Simulation summary

| crystal | system | method | remark | core-level Ta 4f binding-energy shift (relative to Ta on Hf's site at charge +1) [eV] |
|---|---|---|---|---|
| baddeleyite-type HfO2 | C_O–Ta_Hf center, charge +3, on the O site with 3 Hf at 2.04 to 2.14 Å, atom: Ta with 6 O at 1.96 to 2.29 Å and 1 C at 2.03 Å, part of the defect | HSE06 ΔSCF on r²SCAN geometries | such values missed their lab check, which had only other elements; the frozen core may make Ta's shifts 10 to 20% too large | -0.43 |